Computed values

Q: What does PBE+U give for La2FeNiO6 (P21/c)?
A: The energy of formation is -2.68 eV per atom.

Task: estimate the DFT (PBE) result for Cd1 Fe4 Ge1 Mn2 (No. 166).
Answer: net moment 1.38 μB per atom